DFT results

| compound | space group | method | remark | result |
|---|---|---|---|---|
| tetragonal MgAu6Bi | P4/mmm, #123 | DFT-r2SCAN | elastically unstable | 11 component of the elastic stiffness tensor in Voigt notation 134 GPa; 12 component of the elastic stiffness tensor in Voigt notation 117 GPa; 13 component of the elastic stiffness tensor in Voigt notation 96.1 GPa; 33 component of the elastic stiffness tensor in Voigt notation 110 GPa; 44 component of the elastic stiffness tensor in Voigt notation -11.4 GPa; 66 component of the elastic stiffness tensor in Voigt notation 28.5 GPa |
| monoclinic Be3(PO4)2 | C2/c, #15 | DFT-r2SCAN | - | 11 component of the elastic stiffness tensor in Voigt notation 207 GPa; 12 component of the elastic stiffness tensor in Voigt notation 80.3 GPa; 13 component of the elastic stiffness tensor in Voigt notation 53.8 GPa; 22 component of the elastic stiffness tensor in Voigt notation 234 GPa; 23 component of the elastic stiffness tensor in Voigt notation 84.1 GPa; 33 component of the elastic stiffness tensor in Voigt notation 160 GPa |
| ZrCo6Ga6 | Immm | DFT-r2SCAN | - | 44 component of the elastic stiffness tensor in Voigt notation 69.8 GPa; 55 component of the elastic stiffness tensor in Voigt notation 88.4 GPa; 66 component of the elastic stiffness tensor in Voigt notation 76.0 GPa |
| Sc3CuN | Imma | DFT-r2SCAN | - | 11 component of the elastic stiffness tensor in Voigt notation 203 GPa; 12 component of the elastic stiffness tensor in Voigt notation 77.8 GPa; 13 component of the elastic stiffness tensor in Voigt notation 63.8 GPa; 22 component of the elastic stiffness tensor in Voigt notation 193 GPa; 23 component of the elastic stiffness tensor in Voigt notation 78.3 GPa; 33 component of the elastic stiffness tensor in Voigt notation 219 GPa |
| double perovskite Sr2NdTaO6 | - | DFT-r2SCAN | - | 11 component of the elastic stiffness tensor in Voigt notation 219 GPa; 12 component of the elastic stiffness tensor in Voigt notation 118 GPa; 13 component of the elastic stiffness tensor in Voigt notation 84.4 GPa; 22 component of the elastic stiffness tensor in Voigt notation 235 GPa; 23 component of the elastic stiffness tensor in Voigt notation 78.5 GPa; 33 component of the elastic stiffness tensor in Voigt notation 249 GPa |
| BaInSb | Pnma | r2SCAN+rVV10 | - | 11 component of the elastic stiffness tensor in Voigt notation 49.4 GPa; 12 component of the elastic stiffness tensor in Voigt notation 20.5 GPa; 13 component of the elastic stiffness tensor in Voigt notation 18.4 GPa; 22 component of the elastic stiffness tensor in Voigt notation 60.2 GPa; 23 component of the elastic stiffness tensor in Voigt notation 26.4 GPa; 33 component of the elastic stiffness tensor in Voigt notation 55.7 GPa |
| double perovskite Sr2CrSbO6 | C2/m, #12 | r2SCAN+U | - | 44 component of the elastic stiffness tensor in Voigt notation 36.5 GPa; 55 component of the elastic stiffness tensor in Voigt notation 106 GPa; 66 component of the elastic stiffness tensor in Voigt notation 44.7 GPa; 15 component of the elastic stiffness tensor in Voigt notation 1.0 GPa; 25 component of the elastic stiffness tensor in Voigt notation -10.5 GPa; 35 component of the elastic stiffness tensor in Voigt notation -4.1 GPa |
| orthorhombic SnGe2TeSe2 | Cmc21, #36 | r2SCAN+rVV10 | - | 11 component of the elastic stiffness tensor in Voigt notation 108 GPa; 12 component of the elastic stiffness tensor in Voigt notation -1.4 GPa; 13 component of the elastic stiffness tensor in Voigt notation 2.2 GPa; 22 component of the elastic stiffness tensor in Voigt notation 74.1 GPa; 23 component of the elastic stiffness tensor in Voigt notation -5.2 GPa; 33 component of the elastic stiffness tensor in Voigt notation 92.7 GPa |
| orthorhombic Ba2PtF6 | Cmce, #64 | DFT-r2SCAN | - | 44 component of the elastic stiffness tensor in Voigt notation 24.4 GPa; 55 component of the elastic stiffness tensor in Voigt notation 8.2 GPa; 66 component of the elastic stiffness tensor in Voigt notation 8.2 GPa |
| monoclinic SrCaMgSi2O7 | P21, #4 | DFT-r2SCAN | - | 46 component of the elastic stiffness tensor in Voigt notation 1.9 GPa |
| Na3Pr(BO3)2 | P21/c | DFT-r2SCAN | - | 44 component of the elastic stiffness tensor in Voigt notation 33.7 GPa; 55 component of the elastic stiffness tensor in Voigt notation 26.4 GPa; 66 component of the elastic stiffness tensor in Voigt notation 19.1 GPa; 15 component of the elastic stiffness tensor in Voigt notation -14.6 GPa; 25 component of the elastic stiffness tensor in Voigt notation -4.4 GPa; 35 component of the elastic stiffness tensor in Voigt notation -7.2 GPa |
| triclinic Ba4Pb2Zn4B14O31 | P1, #1 | DFT-r2SCAN | - | 24 component of the elastic stiffness tensor in Voigt notation 11.6 GPa; 25 component of the elastic stiffness tensor in Voigt notation 0.9 GPa; 26 component of the elastic stiffness tensor in Voigt notation -6.3 GPa; 34 component of the elastic stiffness tensor in Voigt notation -0.2 GPa; 35 component of the elastic stiffness tensor in Voigt notation 6.7 GPa; 36 component of the elastic stiffness tensor in Voigt notation 5.5 GPa |
| Mg6Sn2Ge | Immm | DFT-r2SCAN | - | 11 component of the elastic stiffness tensor in Voigt notation 102 GPa; 12 component of the elastic stiffness tensor in Voigt notation 25.4 GPa; 13 component of the elastic stiffness tensor in Voigt notation 18.2 GPa; 22 component of the elastic stiffness tensor in Voigt notation 97.9 GPa; 23 component of the elastic stiffness tensor in Voigt notation 24.6 GPa; 33 component of the elastic stiffness tensor in Voigt notation 104 GPa |
| monoclinic SnGeSe2 | P21/m, #11 | r2SCAN+rVV10 | - | 44 component of the elastic stiffness tensor in Voigt notation 17.9 GPa; 55 component of the elastic stiffness tensor in Voigt notation 18.3 GPa; 66 component of the elastic stiffness tensor in Voigt notation 37.5 GPa; 15 component of the elastic stiffness tensor in Voigt notation -1.1 GPa; 25 component of the elastic stiffness tensor in Voigt notation 1.3 GPa; 35 component of the elastic stiffness tensor in Voigt notation 2.3 GPa |
| tetragonal Ba4As2S | I-42d, #122 | r2SCAN+rVV10 | - | 11 component of the elastic stiffness tensor in Voigt notation 76.4 GPa; 12 component of the elastic stiffness tensor in Voigt notation 16.6 GPa; 13 component of the elastic stiffness tensor in Voigt notation 15.4 GPa; 33 component of the elastic stiffness tensor in Voigt notation 66.3 GPa; 44 component of the elastic stiffness tensor in Voigt notation 16.4 GPa; 66 component of the elastic stiffness tensor in Voigt notation 17.3 GPa |
| orthorhombic Ta3S2 | Aem2, #39 | DFT-r2SCAN | - | 44 component of the elastic stiffness tensor in Voigt notation 67.4 GPa; 55 component of the elastic stiffness tensor in Voigt notation 68.8 GPa; 66 component of the elastic stiffness tensor in Voigt notation 68.7 GPa |
| rhombohedral V2MoCr | R-3m, #166 | DFT-r2SCAN | - | 11 component of the elastic stiffness tensor in Voigt notation 281 GPa; 12 component of the elastic stiffness tensor in Voigt notation 108 GPa; 13 component of the elastic stiffness tensor in Voigt notation 102 GPa; 33 component of the elastic stiffness tensor in Voigt notation 177 GPa; 44 component of the elastic stiffness tensor in Voigt notation 102 GPa; 14 component of the elastic stiffness tensor in Voigt notation -14.7 GPa |
| LaNiGa2Al4 | P4/mmm | DFT-r2SCAN | - | 11 component of the elastic stiffness tensor in Voigt notation 195 GPa; 12 component of the elastic stiffness tensor in Voigt notation 36.6 GPa; 13 component of the elastic stiffness tensor in Voigt notation 57.3 GPa; 33 component of the elastic stiffness tensor in Voigt notation 177 GPa; 44 component of the elastic stiffness tensor in Voigt notation 73.6 GPa; 66 component of the elastic stiffness tensor in Voigt notation 65.1 GPa |
| LaN2 | C2/c | DFT-r2SCAN | - | 46 component of the elastic stiffness tensor in Voigt notation 23.5 GPa |
| monoclinic AgCu2F6 | C2/m, #12 | DFT-r2SCAN | - | 44 component of the elastic stiffness tensor in Voigt notation 21.1 GPa; 55 component of the elastic stiffness tensor in Voigt notation 22.4 GPa; 66 component of the elastic stiffness tensor in Voigt notation 18.8 GPa; 15 component of the elastic stiffness tensor in Voigt notation 5.5 GPa; 25 component of the elastic stiffness tensor in Voigt notation 10.9 GPa; 35 component of the elastic stiffness tensor in Voigt notation 6.6 GPa |
| monoclinic CaY3Pt4 | Pm, #6 | DFT-r2SCAN | - | 46 component of the elastic stiffness tensor in Voigt notation 0.2 GPa |
| monoclinic Cu3(SeO3)2F2 | C2/m, #12 | r2SCAN+rVV10 | elastically unstable | 11 component of the elastic stiffness tensor in Voigt notation 138 GPa; 12 component of the elastic stiffness tensor in Voigt notation 42.8 GPa; 13 component of the elastic stiffness tensor in Voigt notation 41.9 GPa; 22 component of the elastic stiffness tensor in Voigt notation 198 GPa; 23 component of the elastic stiffness tensor in Voigt notation 30.4 GPa; 33 component of the elastic stiffness tensor in Voigt notation 59.2 GPa |
| Sr2WN3 | P-1 | DFT-r2SCAN | - | 44 component of the elastic stiffness tensor in Voigt notation 48.1 GPa; 55 component of the elastic stiffness tensor in Voigt notation 30.0 GPa; 66 component of the elastic stiffness tensor in Voigt notation 38.9 GPa; 14 component of the elastic stiffness tensor in Voigt notation 2.7 GPa; 15 component of the elastic stiffness tensor in Voigt notation -4.9 GPa; 16 component of the elastic stiffness tensor in Voigt notation -7.2 GPa |
| Ti2O3 | P-1 | r2SCAN+U | - | 11 component of the elastic stiffness tensor in Voigt notation 337 GPa; 12 component of the elastic stiffness tensor in Voigt notation 163 GPa; 13 component of the elastic stiffness tensor in Voigt notation 154 GPa; 22 component of the elastic stiffness tensor in Voigt notation 246 GPa; 23 component of the elastic stiffness tensor in Voigt notation 124 GPa; 33 component of the elastic stiffness tensor in Voigt notation 218 GPa |
| Co5Si | Cmmm | DFT-r2SCAN | - | 44 component of the elastic stiffness tensor in Voigt notation 57.3 GPa; 55 component of the elastic stiffness tensor in Voigt notation 158 GPa; 66 component of the elastic stiffness tensor in Voigt notation 156 GPa |
| NdIrSi | P213 | DFT-r2SCAN | - | 11 component of the elastic stiffness tensor in Voigt notation 142 GPa; 12 component of the elastic stiffness tensor in Voigt notation 125 GPa; 44 component of the elastic stiffness tensor in Voigt notation 34.9 GPa |
| RbRh5S8 | C2/m | DFT-r2SCAN | - | 44 component of the elastic stiffness tensor in Voigt notation 41.9 GPa; 55 component of the elastic stiffness tensor in Voigt notation 24.8 GPa; 66 component of the elastic stiffness tensor in Voigt notation 40.6 GPa; 15 component of the elastic stiffness tensor in Voigt notation 9.9 GPa; 25 component of the elastic stiffness tensor in Voigt notation 8.0 GPa; 35 component of the elastic stiffness tensor in Voigt notation 20.0 GPa |
| tetragonal Sc5Rh4Pd | P4/mmm, #123 | DFT-r2SCAN | - | 11 component of the elastic stiffness tensor in Voigt notation 217 GPa; 12 component of the elastic stiffness tensor in Voigt notation 88.4 GPa; 13 component of the elastic stiffness tensor in Voigt notation 130 GPa; 33 component of the elastic stiffness tensor in Voigt notation 162 GPa; 44 component of the elastic stiffness tensor in Voigt notation 55.2 GPa; 66 component of the elastic stiffness tensor in Voigt notation 52.2 GPa |
| monoclinic C16H18O3 | P21, #4 | r2SCAN+rVV10 | - | 46 component of the elastic stiffness tensor in Voigt notation -1.2 GPa |
| orthorhombic Y2Pt9Al | Cmmm, #65 | DFT-r2SCAN | - | 11 component of the elastic stiffness tensor in Voigt notation 296 GPa; 12 component of the elastic stiffness tensor in Voigt notation 145 GPa; 13 component of the elastic stiffness tensor in Voigt notation 138 GPa; 22 component of the elastic stiffness tensor in Voigt notation 298 GPa; 23 component of the elastic stiffness tensor in Voigt notation 120 GPa; 33 component of the elastic stiffness tensor in Voigt notation 359 GPa |
| Sr2Ir | Fm-3m | DFT-r2SCAN | - | 11 component of the elastic stiffness tensor in Voigt notation 92.3 GPa; 12 component of the elastic stiffness tensor in Voigt notation 15.7 GPa; 44 component of the elastic stiffness tensor in Voigt notation 9.3 GPa |
| cubic VCr2Mn | F-43m, #216 | DFT-r2SCAN | - | 11 component of the elastic stiffness tensor in Voigt notation 270 GPa; 12 component of the elastic stiffness tensor in Voigt notation 16.2 GPa; 44 component of the elastic stiffness tensor in Voigt notation 93.1 GPa |